Calculated properties

ωB97M-V//r2SCAN+rVV10 gives the etch reaction CuI(s) + 2 CO(g) → CuI(CO)2(g) of CuI(s) (F-43m) (remark: only r2SCAN+rVV10 has a lab check's verdict) an overall reaction energy per atom removed of 0.73 eV. transition-state theory on CCSD(T)//PBE0-D3(BJ) predicts that the gas-phase reaction SiH2(NHtBu)2 + HF → SiHF(NHtBu)2 + H2 (remark: not checked against measurements; the barrier from the reactants' complex may be much higher) has a log10 of the pseudo-first-order rate constant in s⁻¹ at 100 Pa of co-reactant and 200 °C of -10.5, a log10 of the pseudo-first-order rate constant in s⁻¹ at 100 Pa of co-reactant and 300 °C of -8.2 and a log10 of the pseudo-first-order rate constant in s⁻¹ at 100 Pa of co-reactant and 400 °C of -6.6. r2SCAN molecular dynamics predicts that one impact of a neutral 15 eV Ar atom on Br-passivated 2×1 Si(100) surface with each dimer atom capped by a single Br (incident along the normal, aimed at a point 0.1 Å from the middle of the widest gap between the top atoms, on a line that passes 1.90 Å from Si 1.2 Å below the top and 0.15 Å from Si 2.5 Å below the top, slab at 0 K, depths below the host's highest atom, negative above it) (remark: one trajectory, not a mean) has a projectile depth after 49 fs of -1.15 angstrom, a projectile depth after 57.1 fs of -0.50 angstrom, a projectile depth after 76.8 fs of 0.76 angstrom, a projectile depth after 121.8 fs of 1.09 angstrom, a projectile depth after 289.8 fs of 0.06 angstrom and a projectile depth after 493.5 fs of -2.09 angstrom. r2SCAN on HSE06 geometries gives Co on In's site in bixbyite In2O3 (Ia-3) (charge +1, spin 1/2, on the In site with 6 O at a mean 2.18 Å, about S6 symmetry, nucleus: Co with 6 O at 1.94 Å, part of the defect and with the most spin) (remark: not checked against measurements) a ⁵⁹Co nuclear quadrupole coupling constant of 112 MHz.